Calculated properties

crystal & system & method & remark & energy relative to the polar phase [meV per 4-atom cell] \\
\hline
single-layer SnS with the SnS structure & at +2% strain along the armchair axis with the other axis held, in a form that is relaxed from a start with the two planes slid opposite ways, and the metals close together between the chalcogens, on the polar form's lattice & r2SCAN+rVV10 & not checked against measurements & 343.63 \\
SnS-type monolayer of Si2STe (Si and S above, Si and Te below) & in a form with the cell's two metals shifted opposite ways, on the polar form's lattice & r2SCAN+rVV10 & not checked against measurements; the gap closes away from the polar form, so it's sensitive to the k-mesh & 291.34 \\